r²SCAN gives Sc2HfO5 in Cmc21 (-3.6% strain applied along the [100] axis) a m_e* of 1.61 m0.
GGA-PBE gives HfTi3O8 in C2/m (+1.5% uniaxial strain along [001]) (remark: doubtful) a m_e* of 0.97 m0.